DFT results

Task: estimate the PBEsol result for GaInO3 (space group R32).
Answer: unit-cell edge length a 5.284 Å and unit-cell parameter c 13.92 Å

Task: estimate the PBEsol result for N incorporated on the C sublattice in FeSrCO2 (space group P4/mmm) (doped with 25% nitrogen).
Answer: unit-cell edge length a 3.949 Å, unit-cell parameter c 3.604 Å, ⟨d_NN⟩ (dopant site, 2-fold coordination) 1.827 Å and relative change in volume per atom -1.311 %

Q: What does PBE give for Sb incorporated on the Ge sublattice (site 2 of 4) in Si2GeN4 (space group P1) (1 of 4 replaced)?
A: The unit-cell edge length a is 5.840 Å, the lattice parameter b is 8.080 Å, the unit-cell parameter c is 8.062 Å, the ⟨d_NN⟩ (dopant site, 4-fold coordination) is 2.067 Å and the relative change in volume per atom is 2.833 %.

Q: What does r2SCAN give for Rh2O3(III)-type In2O3?
A: The unit-cell edge length a is 5.515 Å, the lattice parameter b is 5.700 Å and the unit-cell parameter c is 15.95 Å.